Simulation summary

With HSE06, we obtain for Mo3IrRhAl3 in No. 156 a calculated band-gap energy of 0.00 eV.
Calculations on Zn2SiO4 phase III ([001]–[010] shear strain: +1.5%) with HSE06 yield a calculated band-gap energy of 4.66 eV. In the lab, unstrained Zn2SiO4 (willemite, R-3) shows a band gap of 5.4 eV.
With LMBJ, we obtain for AlB3N4 in P-43m (-1% uniaxial strain along [110]) a calculated band-gap energy of 5.01 eV.
With LDA, we obtain for Li4SrAs2 in R-3m (on the lattice of Li4SrP2) a calculated band-gap energy of 0.67 eV.
Calculations on Cs2CaI4 in No. 139 ((001) plane strained biaxially by +1.6%, remaining dimensions unchanged) with HSE06 yield a calculated band-gap energy of 4.70 eV.
With PBEsol, we obtain for BaLa2InN in No. 123 a calculated band-gap energy of 0.00 eV.
With HSE06, we obtain for AuAl in P63/mmc (on the lattice of AuSn) a calculated band-gap energy of 0.00 eV. In the lab, unstrained AuAl (phase not stated) shows a band gap of 0 eV (metallic, no gap).
Calculations on V4ZnGeC2 in No. 187 with rSCAN yield a calculated band-gap energy of 0.00 eV.